Compound; System; Method; Remark; Segregation energy from the film's middle (negative if favorable) [eV per Si]
slab model of the monoclinic ZrO2 (-111) surface (P21/c, free-standing, 6 cation layers); bare, doped with 1 Si for Zr per 44 Å² cell, dopants in the outermost cation layer; r2SCAN+rVV10; this method missed its lab check; -1.146
a free-standing (001) film of 6 cation layers cut from monoclinic (P21/c) HfO2; 2×1 cell, bare, doped with 1 Si for Hf per 53 Å² cell, dopants in the outermost cation layer; one-shot HSE06 on r2SCAN+rVV10 orbitals and geometries; "the same calculation in r2SCAN+rVV10 missed its lab check; includes a lasting rearrangement of the host"; -2.151